wurtzite GaN, Mn–Si defect pair (Mn_Ga–Si_Ga), charge +1, Cs symmetry, local vibrational mode: the 6th highest of 8, in a phonon gap by r2SCAN (remark: its lab check passed, but had no case like this) → isotope shift of the harmonic wavenumber (³⁰Si in place of ²⁸Si at the defect's Si) -5.6 cm-1
HfSiO4 (space group I41/amd), Si on Hf's site next to Si on Hf's site, charge +2, C1 symmetry, local vibrational mode: the highest of 4 found about its light atoms, in a phonon gap by r2SCAN (remark: its lab check passed, but had no case like this; further local modes may be missing) → isotope shift of the harmonic wavenumber (³⁰Si in place of ²⁸Si at both of the defect's Si) -4.9 cm-1
zinc-blende InP, N–P defect pair (N_P–P_In), charge 0, C3v symmetry, local vibrational mode: the 6th highest of 7 found about its light atoms, in a phonon gap by r2SCAN (remark: its lab check passed, but had no case like this; further local modes may be missing) → isotope shift of the harmonic wavenumber (¹⁵N in place of ¹⁴N at the defect's N) -2.2 cm-1
4H-SiC, C–C defect pair (C_i–C_i), 4H polytype, charge +1, Cs symmetry, local vibrational mode: the 2nd highest of 4, shared by the defect's C and C by r2SCAN → isotope shift of the harmonic wavenumber (¹³C in place of ¹²C at both of the defect's C) -27.1 cm-1, isotope shift of the harmonic wavenumber (¹³C in place of ¹²C at a C 1.43 Å from the defect's C) -14.4 cm-1
monoclinic ZrO2 (space group P21/c), La on Zr's site next to Si on Zr's site, charge -1, C1 symmetry, local vibrational mode: the 2nd highest of 3, mainly a stretch of O-Si by r2SCAN (remark: its lab check passed, but had no case like this) → isotope shift of the harmonic wavenumber (³⁰Si in place of ²⁸Si at the defect's Si) -8.6 cm-1, isotope shift of the harmonic wavenumber (¹⁸O in place of ¹⁶O at an O 1.65 Å from the defect's Si) -19.1 cm-1
zinc-blende AlAs, C–O defect pair (C_As–O_As), charge 0, Cs symmetry, local vibrational mode: the 2nd highest of 12 found about its light atoms by r2SCAN (remark: further local modes may be missing) → isotope shift of the harmonic wavenumber (¹³C in place of ¹²C at the defect's C) -19.6 cm-1
Hf1 O4 Zr1 (space group Pc, No. 7), N–Y defect pair (N_O–Y_Hf), polar orthorhombic phase, Hf and Zr in alternate (001) planes, charge +2, at a 3-fold site of O, C1 symmetry, local vibrational mode: the only one by r2SCAN (remark: its lab check passed, but had no case like this) → isotope shift of the harmonic wavenumber (¹⁵N in place of ¹⁴N at the defect's N) -20.3 cm-1
alpha-Ge, In–Li defect pair (In_Ge–Li_i), at the measured lattice, charge 0, C3v symmetry, local vibrational mode: the 2nd highest of 2, 2-fold degenerate by r2SCAN → isotope shift of the harmonic wavenumber (⁶Li in place of ⁷Li at the defect's Li) 21.5 cm-1
CuAu-I ordered InGaAs2 (space group P-4m2, No. 115), Si–Zn defect pair (Si_In–Zn_Ga), In and Ga in alternate (001) planes (the real alloy is mostly random), charge 0, C1 symmetry, local vibrational mode: the 3rd highest of 3 by r2SCAN → isotope shift of the harmonic wavenumber (³⁰Si in place of ²⁸Si at the defect's Si) -9.6 cm-1
bixbyite In2O3 (space group Ia-3), Ge on In's site next to Si on In's site, charge +2, C1 symmetry, local vibrational mode: the 2nd highest of 5 found about its light atoms, mainly a stretch of O-Si by r2SCAN (remark: its lab check passed, but had no case like this) → isotope shift of the harmonic wavenumber (³⁰Si in place of ²⁸Si at the defect's Si) -8.2 cm-1, isotope shift of the harmonic wavenumber (¹⁸O in place of ¹⁶O at an O 1.69 Å from the defect's Si) -23.3 cm-1
rhombohedral LaAlO3, Hf–H defect pair (Hf_Al–H_i), charge 0, C1 symmetry, local vibrational mode: the 3rd highest of 3 found about its light atoms by r2SCAN → isotope shift of the harmonic wavenumber (D in place of the defect's H) -328.8 cm-1, harmonic H/D wavenumber ratio (D in place of the defect's H) 1.367
cubic BAs (space group F-43m), C on As's site next to interstitial H, charge 0, C3v symmetry, local vibrational mode: the highest of 9, mainly a stretch of C-H by r2SCAN (remark: rough, as the stretch pulls hard on its neighbours) → isotope shift of the harmonic wavenumber (D in place of the defect's H) -523.9 cm-1, harmonic H/D wavenumber ratio (D in place of the defect's H) 1.396
cubic Y2O3 (space group Ia-3), N on O's site, charge +4, C1 symmetry, local vibrational mode: the highest of 3 by r2SCAN (remark: its lab check passed, but had no case like this) → isotope shift of the harmonic wavenumber (¹⁵N in place of ¹⁴N at the defect's N) -21.4 cm-1
B1 N1 (space group F-43m, No. 216), H–H defect pair (H_i–H_i), charge 0, C3v symmetry, local vibrational mode: the highest of 3, mainly a stretch of N-H by r2SCAN → isotope shift of the harmonic wavenumber (D in place of H at both of the defect's H) -1047.3 cm-1, harmonic H/D wavenumber ratio (D in place of H at both of the defect's H) 1.378, isotope shift of the harmonic wavenumber (¹⁵N in place of ¹⁴N at an N 0.99 Å from the defect's H) -6.1 cm-1
monoclinic HfO2, La–H defect pair (La_Hf–H_i), charge +1, C1 symmetry, local vibrational mode: the highest of 2, mainly a stretch of O-H by r2SCAN (remark: rough, as the stretch pulls hard on its neighbours) → isotope shift of the harmonic wavenumber (D in place of the defect's H) -955.7 cm-1, harmonic H/D wavenumber ratio (D in place of the defect's H) 1.376, isotope shift of the harmonic wavenumber (¹⁸O in place of ¹⁶O at an O 0.98 Å from the defect's H) -10.7 cm-1
alpha-quartz GeO2 (space group P3_121, No. 152), vacancy–H defect pair (Va_O–H_i), charge -1, C2 symmetry, local vibrational mode: the 2nd highest of 4, a bend or wag of H across its bond to O by r2SCAN (remark: the structure may be metastable in r2SCAN) → isotope shift of the harmonic wavenumber (D in place of the defect's H) -310.4 cm-1, harmonic H/D wavenumber ratio (D in place of the defect's H) 1.398, isotope shift of the harmonic wavenumber (¹⁸O in place of ¹⁶O at an O 0.97 Å from the defect's H) -1.8 cm-1
2H-WSe2 (space group P63/mmc), Cl on Se's site next to interstitial H, 2H polytype, at the measured lattice, charge 0, Cs symmetry, local vibrational mode: the highest of 3, mainly a stretch of W-H by r2SCAN → isotope shift of the harmonic wavenumber (D in place of the defect's H) -689.0 cm-1, harmonic H/D wavenumber ratio (D in place of the defect's H) 1.410
wurtzite BeO, vacancy–H defect pair (Va_O–H_i), charge -1, Cs symmetry, local vibrational mode: the 2nd highest of 3 by r2SCAN → isotope shift of the harmonic wavenumber (D in place of the defect's H) -437.5 cm-1, harmonic H/D wavenumber ratio (D in place of the defect's H) 1.348
ZrSiO4 (space group I41/amd), La on Zr's site next to interstitial H, charge 0, C1 symmetry, local vibrational mode: the 3rd highest of 4, mostly of atoms other than the defect's H, in a phonon gap by r2SCAN (remark: its lab check passed, but had no case like this) → isotope shift of the harmonic wavenumber (D in place of the defect's H) -15.0 cm-1, harmonic H/D wavenumber ratio (D in place of the defect's H) 1.020
cubic Sc2O3 (space group Ia-3, No. 206), Zr–H defect pair (Zr_Sc–H_i), charge 0, C1 symmetry, local vibrational mode: the 2nd highest of 3 by r2SCAN → isotope shift of the harmonic wavenumber (D in place of the defect's H) -357.9 cm-1, harmonic H/D wavenumber ratio (D in place of the defect's H) 1.389
A-type La2O3, N–Si defect pair (N_O–Si_La), charge +2, at a 4-fold site of O, C1 symmetry, local vibrational mode: the 2nd highest of 5, shared by the defect's N and Si by r2SCAN (remark: its lab check passed, but had no case like this) → isotope shift of the harmonic wavenumber (³⁰Si in place of ²⁸Si at the defect's Si) -5.7 cm-1, isotope shift of the harmonic wavenumber (¹⁵N in place of ¹⁴N at the defect's N) -14.5 cm-1
wurtzite AlN, vacancy–H defect pair (Va_Al–H_i), charge -1, C1 but nearly Cs symmetry, local vibrational mode: the 3rd highest of 3, a bend or wag of H across its bond to N by r2SCAN → isotope shift of the harmonic wavenumber (¹⁵N in place of ¹⁴N at an N 1.03 Å from the defect's H) -4.2 cm-1
beta-Ga2O3 (space group C2/m), N on O's site next to Si on Ga's site, charge 0, at a 4-fold site of O and a 4-fold site of Ga, Cs symmetry, local vibrational mode: the 4th highest of 4 by r2SCAN (remark: its lab check passed, but had no case like this; may lie within the host's longitudinal optical band) → isotope shift of the harmonic wavenumber (¹⁵N in place of ¹⁴N at the defect's N) -1.3 cm-1
zinc-blende SiGe, O–O defect pair (O_i–O_i), an ordered alloy, charge 0, Cs symmetry, local vibrational mode: the highest of 7, mainly a stretch of Si-O by r2SCAN → isotope shift of the harmonic wavenumber (¹⁸O in place of ¹⁶O at both of the defect's O) -39.6 cm-1, isotope shift of the harmonic wavenumber (³⁰Si in place of ²⁸Si at a Si 1.61 Å from the defect's O) -8.7 cm-1
diamond (C), Al–B defect pair (Al_C–B_C), charge +1, nearly C3v symmetry, local vibrational mode: the 2nd highest of 2 by r2SCAN → isotope shift of the harmonic wavenumber (¹⁰B in place of ¹¹B at the defect's B) 20.9 cm-1